Computed values

rhombohedral Bi$_2$Pb$_3$Se$_6$ (R-3m) was studied in rev-vdW-DF2, where its volume per atom equals 30 Å3/atom.
rhombohedral TaLi$_7$O$_6$ (R3) was studied in optB88-vdW, where its formation energy equals -2.5 eV atom⁻¹.